{"formula": "CdZnSeTe", "sg": "P3m1", "case": "(11-20) facet, 8.5 Å thick film", "xc": "revPBE", "IP [eV]": 5.34}
{"formula": "InSbTe3", "sg": "R3m", "xc": "PBE+D3(BJ)", "remark": "doubtful", "D(E) averaged from about 0.4 eV below to about 0.4 eV above EF [states/eV per atom]": 0.251}